Calculated properties

SevenNet-0 (machine-learned potential) gives MgHf2O5 in Cmcm an average volume per atom of 13.5 Å^3/atom.